{"formula": "cesium hafnium tin chloride (Cs4HfSnCl12)", "sg": "R-3m, No. 166", "xc": "PET-OMat-S (machine-learned potential)", "remark": "without LO-TO splitting", "highest zone-center phonon [cm-1]": 314}
{"formula": "CdCl2-type NiCl2", "sg": "R-3m, No. 166", "case": "-1% biaxial strain in the (0001) plane", "xc": "PET-OMat-S+D3(BJ) (machine-learned potential)", "remark": "without LO-TO splitting", "highest zone-center phonon [cm-1]": 268}
{"formula": "pyrochlore Y2Hf2O7", "sg": "Fd-3m", "case": "at 4 GPa", "xc": "PBEsol", "remark": "without LO-TO splitting", "highest zone-center phonon [cm-1]": 815}
{"formula": "TiRhAl", "sg": "P3m1", "xc": "PBE", "remark": "without LO-TO splitting", "highest zone-center phonon [cm-1]": 320}